Computed values

formula; space group; method; remark; mixing energy relative to CuAlO₂ and AgAlO₂ in the R-3m structure [meV atom⁻¹]
CuAgAl₂O₄; P2/m, #10; MS0; doubtful: it includes the strain energy of another functional's geometry; 14.28